Compound, Symmetry, Case, measured, Method, Remark, Result
TiRuIr2O8, Cmm2, +1.6% uniaxial strain along [010], -, DFT (PBE), -, length of lattice vector a 6.465 Å; unit-cell edge length b 6.598 Å; lattice constant c 6.176 Å; crystal density 8.337 g/cc; nearest-neighbor distance averaged over all atoms 1.981 Å; minimum distance from O to its nearest neighbors 1.976 Å
Ca2TiPtO6, "C2/m, No. 12", -, -, MACE-MPA-0+D3(BJ) (machine-learned potential), -, polycrystalline shear modulus in the Voigt-Reuss-Hill approximation 82.98 GPa; VRH Young's modulus 214.2 GPa; isotropic Poisson ratio (VRH) 0.291; polycrystalline longitudinal elastic wave velocity v_l 6.756 km s⁻¹; transverse acoustic velocity v_T in polycrystalline form 3.668 km s⁻¹; elastic-constant Debye temperature T_D 543.2 K
AlB2As3, "P-6m2, No. 187", under 8 GPa, -, PBE+D3(BJ), -, volume 15.6 A^3/atom
Ga7AlN3As5, "Cm, No. 8", -, -, MACE-MPA-0 (machine-learned potential), without LO-TO splitting, highest optical phonon frequency at Γ 543 cm⁻¹
HfMoNbN3, "Imm2, No. 44", -, -, DFT (PBE), doubtful: it includes the strain energy of another functional's geometry, E_f -0.95 eV per atom
NiSc, "Pm-3m, No. 221", +3% biaxial strain parallel to (001), -, DFT (r2SCAN), without LO-TO splitting, highest optical phonon frequency at Γ 193 cm⁻¹
AlTaO4, Cmmm, -, -, GLLB-SC, -, calculated E_gap 4.12 eV
CsBa2PCl2, "P-6m2, No. 187", -, -, PET-OMat-S (machine-learned potential), -, volume 38.4 A^3/atom
ZnHgS2, "P-4m2, No. 115", fixed CdHgS2 cell, -, r²SCAN+D4, -, effective mass of electrons 0.08 m_e
rock-salt NaBr, Fm-3m, at 2 GPa, "NaBr (rock-salt, Fm-3m) at ambient pressure: band gap 7.5 eV (approximate)", GW (G₀W₀@PBE), -, calculated minimum direct band gap 6.645 eV
Sn2TiTaO6, "Pmm2, No. 25", +1% biaxial strain parallel to (001), -, DFT (r2SCAN), -, length of lattice vector a 4.015 Å; unit-cell edge length b 8.104 Å; lattice constant c 4.044 Å; crystal density 7.095 g/cc; nearest-neighbor distance averaged over all atoms 2.003 Å; minimum distance from Ta to its nearest neighbors 1.873 Å
WV3Se7Te, "P3m1, No. 156", -, -, vdW-DF2, -, net spin moment 0.23 μ_B/atom